{"formula": "ordered MgSe0.5S0.5", "sg": "P-4m2", "xc": "r2SCAN+rVV10", "net magnetization [μ_B/atom]": 0.00}
{"formula": "MgBeSi2N4", "sg": "I-4", "xc": "r²SCAN", "net magnetization [μ_B/atom]": 0.00}